Simulation summary

Task: estimate the DFT (PBE) result for zircon-type CrCaO₄ (biaxial ε∥ = -1.5%, (001) plane).
Answer: lowest zone-centre optic mode frequency (negative when imaginary) 64.56 1/cm, average high-frequency dielectric constant 3.616, n∞ (orientational average) 1.901 and Δn (ne − no) 0.108

Q: What does DFT-LDA give for CaCdF₄ (calcium cadmium fluoride) [P4/nmm] (remark: doubtful: it includes the strain energy of another functional's geometry)?
A: The ΔEf is -2.96 eV atom⁻¹.

Task: estimate the DFT (PBEsol) result for intermetallic PdAu [R3̄m] (biaxial ε∥ = -0.5%, (0001) plane).
Answer: εzz (z normal to the (0001) plane) 0.501 %

Q: What does DFT-LDA give for MoNbTe₄ (molybdenum niobium telluride) [P6̄m2]?
A: The ΔEf is -0.37 eV atom⁻¹.

Task: estimate the optB88-vdW result for Re2S3Se [P3m1].
Answer: c33 62.84 GPa, c44 15.69 GPa and Hill-averaged Poisson ratio 0.343

Task: estimate the DFT (PBE) result for a freestanding sheet of ordered Cd₀.₅Hg₀.₅Br₂ (+3.2% in-plane uniaxial strain perpendicular to the shortest lattice vector).
Answer: CBM effective mass 0.48 mₑ

Q: What does DFT (PBEsol) give for intermetallic Nb₆HgSn [Pm3̄] (remark: doubtful: the k-mesh, or the interpolation on it, may be too coarse)?
A: The N(E) within ~0.2 eV of EF is 1.540 states/eV per atom.

Task: estimate the DFT (PBEsol) result for In₂AlP₃ (indium aluminum phosphide) [I4̄m2].
Answer: cell volume per atom 23.6 Å³/atom